Calculated properties

DFT-r2SCAN run on Al3W2Ge in P1, triclinic finished: states at Fermi level with spin-orbit coupling = 0.25 per eV per atom